Mg5TiAl2 (space group C222) by hybrid DFT (HSE06) → calculated E_gap 0.0 eV
CsAg3Br4 (space group Pm-3m) by DFT (r2SCAN) → calculated E_gap 1.5 eV